Simulation summary

## In$_{2}$AuKSeS$_{3}$ (space group P3m1)
r2SCAN+rVV10 results
density: 5.47 g/cc
decomposition energy (negative if stable): 38 meV/atom
energy of cohesion: 3.54 eV per atom

## HfK$_{2}$O$_{3}$ (space group Cmcm)
r²SCAN results
density: 4.76 g/cc
decomposition energy (negative if stable): 11 meV/atom
energy of cohesion: 5.49 eV per atom

## IrNa$_{2}$N (space group P-3m1)
r²SCAN results
density: 5.96 g/cc
decomposition energy (negative if stable): -135 meV/atom
energy of cohesion: 3.72 eV per atom
DOS at the Fermi level: 0.18 per eV per atom

## Cu$_{2}$Ag$_{5}$I$_{8}$ (space group P-42m)
r²SCAN results
density: 5.44 g/cc
decomposition energy (negative if stable): 19 meV/atom
energy of cohesion: 2.41 eV per atom
DOS at the Fermi level: 0.56 per eV per atom

## NiHg3 (space group P-3m1)
r²SCAN results
density: 12.70 g/cc
decomposition energy (negative if stable): 127 meV/atom
energy of cohesion: 1.39 eV per atom
DOS at the Fermi level: 0.37 per eV per atom

## IrSbP (space group Pbca)
r2SCAN+rVV10 results
density: 10.42 g/cc
decomposition energy (negative if stable): -8 meV/atom
energy of cohesion: 5.26 eV per atom

## cubic spinel zinc thioaluminate
r²SCAN results
density: 3.28 g/cc
decomposition energy (negative if stable): -27 meV/atom
energy of cohesion: 4.12 eV per atom
experiment: density = 3.3 g/cm³ (spinel, experimental density)

## HfI2Cl2 (space group Cmmm)
r2SCAN+rVV10 results
density: 5.09 g/cc
energy of cohesion: 3.95 eV per atom

## TaCoNiTe$_{2}$ (space group Pnma)
r2SCAN+rVV10 results
density: 9.34 g/cc
decomposition energy (negative if stable): 39 meV/atom
energy of cohesion: 4.96 eV per atom
DOS at the Fermi level: 0.42 per eV per atom

## Sm6WO12 (space group R-3)
HSE results
density: 7.72 g/cc
decomposition energy (negative if stable): -10 meV/atom

## Au$_{5}$MgBa$_{3}$ (space group Pmmn)
r²SCAN results
density: 9.06 g/cc
decomposition energy (negative if stable): 7 meV/atom
energy of cohesion: 3.53 eV per atom
DOS at the Fermi level: 0.48 per eV per atom

## Ni$_{2}$Ba$_{3}$O$_{6}$ (space group I4/mmm)
r²SCAN results
density: 6.32 g/cc
decomposition energy (negative if stable): 94 meV/atom
energy of cohesion: 5.00 eV per atom
DOS at the Fermi level: 0.35 per eV per atom